[r²SCAN] tetragonal Al1 Fe2 (I41/amd, no. 141): softest optical mode frequency at q = 0 (negative if unstable) = 113.1 1/cm
[PET-OMat-S (machine-learned potential)] tetragonal Fe1 In2 Se4 (I-42m, no. 121), Zn(Fe) defect, 1 out of 5: substitutional energy = -1.3 eV
[r2SCAN+D3(BJ)] monoclinic Li1 O2 Rb1 Zn1 (C2/m, no. 12), (100) surface, 14.3 Å thick film: computed E_g (direct) = 2.059 eV
[PBEsol] tetragonal Ag1 C1 La2 Ru1 (P4/mmm, no. 123), neutral La(i) defect, 30-site supercell: electronic density of states near the Fermi level (within about 0.4 eV) = 0.631 states/eV per atom
[r²SCAN] monoclinic Cu1 Mn1 Na1 Se2 (Cm, no. 8), neutral Se(i) defect, 30-atom supercell, elemental reference states (remark: doubtful: it includes the strain energy of another functional's geometry): formation enthalpy = 2.8 eV
[HSE06] Y2C3N6 (R-3c): computed largest E_g near the Fermi energy = 5.248 eV, computed energy of the lowest unoccupied state relative to the highest occupied state = 5.248 eV
[BLYP] tetragonal Br1 Cl1 Cs2 F2 (I4mm, no. 107), neutral V(Cs) defect (site 2 of 2), 30-site supercell: net spin magnetic moment per cell = 0.996 μ_B, largest single-site spin moment (m_max) = 0.078 μ_B
[r2SCAN+rVV10] D019 MoCo3, Nb(Mo) defect, 1 out of 6 (remark: doubtful: it includes the strain energy of another functional's geometry): substitutional energy = -0.6 eV